Simulation summary

crystal & case & theory & electron affinity [eV] \\
\hline
gray tin (tin) & (3 1 1) face, 11.8 Å film, hydrogen-capped & PBE & 4.46 \\